DFT results

a mean-field microkinetic model on rev-vdW-DF2 (worse than guessing on published processes) run on three-step CpRu(CO)2Et/HI/H2 thermal ALD process for Ru on Ru(0001), doses: 10 Pa for 2 s then 100 Pa for 10 s then 100 Pa for 10 s, with 5 s purges (remark: this model missed its lab check; the model has no sink for the precursor's carbon, so any that stays limits growth; by-products leave only because the model's crowding weakens their binding; self-limited growth, with solid C favoured) finished: net Ru growth per cycle (400 °C) = 0.28 atoms/nm²